First-principles data

Calculations on Pb2Bi2Te5 [No. 164] with r2SCAN+rVV10 yield a 298 K rms displacement ⟨u_c²⟩^(1/2) of lead atoms of 0.159 Å, a square root of the mean-square displacement (MSD) of Pb along an axis normal to c at 298 K of 0.140 Å, a 298 K rms displacement ⟨u_c²⟩^(1/2) of bismuth atoms of 0.138 Å, a square root of the mean-square displacement (MSD) of Bi along an axis normal to c at 298 K of 0.111 Å, a 298 K rms displacement ⟨u_c²⟩^(1/2) of tellurium atoms of 0.147 Å and a square root of the mean-square displacement (MSD) of Te along an axis normal to c at 298 K of 0.113 Å.
With r2SCAN+rVV10, we obtain for CH4N3Rb [No. 62] a root-mean-square displacement of rubidium atoms along a at 298 K of 0.150 Å, a b-axis RMS displacement of Rb at 298 K of 0.147 Å, a 298 K rms displacement ⟨u_c²⟩^(1/2) of rubidium atoms of 0.143 Å, a root-mean-square displacement of carbon atoms along a at 298 K of 0.121 Å, a b-axis RMS displacement of C at 298 K of 0.123 Å and a 298 K rms displacement ⟨u_c²⟩^(1/2) of carbon atoms of 0.128 Å.
Calculations on Na2MgSiO4 [No. 7] with r²SCAN yield a root-mean-square displacement of silicon atoms along a at 298 K of 0.074 Å, a b-axis RMS displacement of Si at 298 K of 0.074 Å, a 298 K rms displacement ⟨u_c²⟩^(1/2) of silicon atoms of 0.074 Å, a root-mean-square displacement of oxygen atoms along a at 298 K of 0.101 Å, a b-axis RMS displacement of O at 298 K of 0.100 Å and a 298 K rms displacement ⟨u_c²⟩^(1/2) of oxygen atoms of 0.096 Å.
With r²SCAN, we obtain for LiHoS2 [R-3m] a 298 K rms displacement ⟨u_c²⟩^(1/2) of lithium atoms of 0.168 Å, a square root of the mean-square displacement (MSD) of Li along an axis normal to c at 298 K of 0.201 Å, a 298 K rms displacement ⟨u_c²⟩^(1/2) of holmium atoms of 0.102 Å, a square root of the mean-square displacement (MSD) of Ho along an axis normal to c at 298 K of 0.078 Å, a 298 K rms displacement ⟨u_c²⟩^(1/2) of sulfur atoms of 0.091 Å and a square root of the mean-square displacement (MSD) of S along an axis normal to c at 298 K of 0.088 Å.
Calculations on CaLaFeTaO6 [Pc] with r2SCAN+U yield a root-mean-square displacement of iron atoms along a at 298 K of 0.073 Å, a b-axis RMS displacement of Fe at 298 K of 0.072 Å, a 298 K rms displacement ⟨u_c²⟩^(1/2) of iron atoms of 0.072 Å, a root-mean-square displacement of tantalum atoms along a at 298 K of 0.062 Å, a b-axis RMS displacement of Ta at 298 K of 0.062 Å and a 298 K rms displacement ⟨u_c²⟩^(1/2) of tantalum atoms of 0.062 Å.
With r²SCAN, we obtain for NiIr2 [No. 71] a root-mean-square displacement of nickel atoms along a at 298 K of 0.071 Å, a b-axis RMS displacement of Ni at 298 K of 0.059 Å, a 298 K rms displacement ⟨u_c²⟩^(1/2) of nickel atoms of 0.060 Å, a root-mean-square displacement of iridium atoms along a at 298 K of 0.050 Å, a b-axis RMS displacement of Ir at 298 K of 0.051 Å and a 298 K rms displacement ⟨u_c²⟩^(1/2) of iridium atoms of 0.050 Å.
With r²SCAN, we obtain for GdBiO4 [No. 14] a root-mean-square displacement of gadolinium atoms along a at 298 K of 0.077 Å, a b-axis RMS displacement of Gd at 298 K of 0.067 Å, a 298 K rms displacement ⟨u_c²⟩^(1/2) of gadolinium atoms of 0.067 Å, a root-mean-square displacement of bismuth atoms along a at 298 K of 0.060 Å, a b-axis RMS displacement of Bi at 298 K of 0.060 Å and a 298 K rms displacement ⟨u_c²⟩^(1/2) of bismuth atoms of 0.059 Å.
With r2SCAN+U, we obtain for Nd2Co(SO4)2(TeO3)2 [No. 2] a root-mean-square displacement of oxygen atoms along a at 298 K of 0.126 Å, a b-axis RMS displacement of O at 298 K of 0.123 Å and a 298 K rms displacement ⟨u_c²⟩^(1/2) of oxygen atoms of 0.115 Å.